(111)Si/SiO2 structure, O vacancy (charge 0; 2.2 Å into the amorphous SiO2 from the interface; nearest its centre are Si at 1.3 Å, Si at 1.4 Å and O at 2.2 Å) in a stack
functional: PBEsol on HSE06 geometries
remark: atoms' shifts narrowly missed their lab check; one small model of the interface
defect-induced initial-state Si 2p binding-energy shift averaged over 2 atoms 3.5 Å from the defect center: 0.02 eV
change in initial-state Si 2p binding energy caused by the defect at one atom 3.8 Å from its centre: -0.15 eV
change in initial-state O 1s binding energy caused by the defect at one atom 3.9 Å from its centre: 0.03 eV